| crystal | space group | functional | result |
|---|---|---|---|
| rhombohedral Al₂BiLaO₆ | R32, #155 | DFT (PBE) | conduction-band effective mass 0.31 mₑ |
| tetragonal ordered SrHf₀.₅Zr₀.₅O₃ | I4/m, #87 | DFT-LDA | mean atomic volume 13 Å^3/atom |